DFT results

r2SCAN+rVV10 run on SnO·2H2O [Cmc21] finished: net magnetization = 0.00 μB per atom
DFT-r2SCAN run on Cu9O10 [P2/m, no. 10] (remark: the magnetic order is undecided) finished: net magnetization = 0.16 μB per atom
r2SCAN+rVV10 run on LiSrP [P63/mmc] finished: net magnetization = 0.00 μB per atom
HSE06+D3 run on Tl2Hg3Se3S [Cc] finished: net magnetization = 0.00 μB per atom
DFT-r2SCAN run on BaCrSe2 [Pmmn] (remark: the magnetic order is undecided) finished: net magnetization = 1.00 μB per atom
DFT-PBE run on Cs2HfTe3 [Ima2, no. 46] finished: net magnetization = 0.00 μB per atom
r2SCAN+rVV10 run on BrOTl [P4/nmm, no. 129] finished: net magnetization = 0.00 μB per atom
DFT-r2SCAN run on Au3CaLa2Pb3 [Imm2, no. 44] finished: net magnetization = 0.00 μB per atom
DFT (LDA) run on SrCu4As2 [R-3m] finished: net magnetization = 0.00 μB per atom
r2SCAN+U run on Mo2O4Sr [I4_1/amd, no. 141] finished: net magnetization = 0.00 μB per atom
r2SCAN+U run on K2MnO3 [Cmcm, no. 63] finished: net magnetization = 0.00 μB per atom
DFT-PBE run on PrHg [Pm-3m] (remark: 4f moments left out) finished: net magnetization = 0.21 μB per atom
DFT-r2SCAN run on GeO6Se2 [Pa-3, no. 205] finished: net magnetization = 0.00 μB per atom
HSEsol run on Y2CdSe4 [P2/m] finished: net magnetization = 0.00 μB per atom
r2SCAN+rVV10 run on MgNa6Se4 [P6_3mc, no. 186] finished: net magnetization = 0.00 μB per atom
r2SCAN+rVV10 run on LiGaSnSe4 [I-4] finished: net magnetization = 0.00 μB per atom
DFT-r2SCAN run on Na2Bi2Al2O7 [P-3] finished: net magnetization = 0.00 μB per atom
r2SCAN+rVV10 run on Br4FeNa [P2_12_12_1, no. 19] finished: net magnetization = 0.00 μB per atom
r2SCAN+U run on CoCs2O3 [P-6m2, no. 187] finished: net magnetization = 0.00 μB per atom
r2SCAN+U run on F3Li4O2V [C2/m, no. 12] finished: net magnetization = 0.00 μB per atom
r2SCAN+rVV10 run on CdCl2-type CoCl2 [R-3m] finished: net magnetization = 0.00 μB per atom
r2SCAN+rVV10 run on CoH3O5Ti [P1, no. 1] finished: net magnetization = 0.00 μB per atom
DFT-r2SCAN run on Ni3Rh3Zr2 [Pmmm, no. 47] finished: net magnetization = 0.23 μB per atom
DFT-r2SCAN run on O3Rb2Ti [Cmcm, no. 63] finished: net magnetization = 0.00 μB per atom
DFT-r2SCAN run on CuZn2GaPo4 [Pmn21] finished: net magnetization = 0.00 μB per atom
r2SCAN+U run on F12Fe2Li3Mn [P2_12_12, no. 18] (remark: the magnetic order is undecided) finished: net magnetization = 0.22 μB per atom
DFT-r2SCAN run on GdN5Ti3Y [R3m, no. 160] (remark: the magnetic order is undecided) finished: net magnetization = 0.00 μB per atom
DFT-r2SCAN run on F3HfSe2Y [Imm2, no. 44] finished: net magnetization = 0.00 μB per atom
DFT-r2SCAN run on Au7KRb2 [P3m1, no. 156] finished: net magnetization = 0.00 μB per atom
r2SCAN+rVV10 run on α-AlCl4Cu finished: net magnetization = 0.00 μB per atom
r2SCAN+U run on Cr5O12 [Pbcn, no. 60] finished: net magnetization = 0.00 μB per atom
DFT-r2SCAN run on PPt5Yb [P4/mmm, no. 123] finished: net magnetization = 0.09 μB per atom